DFT results

Compound; Case; Functional; Remark; Electronic energy of reaction [eV]; Reaction free energy at 200 °C with each gas at 1 bar [eV]; Reaction free energy at 300 °C with each gas at 1 bar [eV]; Reaction free energy at 400 °C with each gas at 1 bar [eV]
reaction Ru(dmpd)2(g) + 14 NH3(g) → Ru(s) + 14 HCN(g) + 25 H2(g); dmpd: 2,4-dimethylpentadienyl; optB88-vdW//rev-vdW-DF2; this method missed its lab check, putting depositions too far uphill; 29.41; 8.29; 5.08; 1.81
reaction 5/3 AlH3(N(CH3)3)(g) + MoCl5(g) → Mo(s) + 5/3 AlCl3(g) + 5/3 N(CH3)3(g) + 5/2 H2(g); -; optB88-vdW//rev-vdW-DF2; this method missed its lab check, putting depositions too far uphill; -4.07; -6.05; -6.43; -6.81